First-principles data

| compound | case | functional | remark | smallest bond length d(Hf–O) [Å] | length of the longest hafnium–oxygen bond [Å] | smallest bond length d(Hf–F) [Å] | length of the longest hafnium–fluorine bond [Å] | r(Hf_surf–Cl_ads) [Å] |
|---|---|---|---|---|---|---|---|---|
| amorphous HfO₂ bearing 6.7 fluorine atoms per square nanometer | surface Hf atom (bonded to 4 O and 2 F, and to Cl of the adsorbate; 3.3 Å below the adsorbate-free surface's top heavy atom) beside reacted SiCl4 (split into Cl3Si (on O) and Cl (on Hf)), coverage 0.84 per nm² | r²SCAN+rVV10 | one small patch, and a learned potential made the glass; the surface is metastable, as it has a lower form; other products may be lower | 2.01 | 2.22 | 2.09 | 2.13 | 2.65 |